Computed values

compound; symmetry; method; computed Eg^dir [eV]; directionally averaged hole effective mass (harmonic mean) [m_e]
ScZn3GaO6; R3m; HSE06; 3.389; 1.150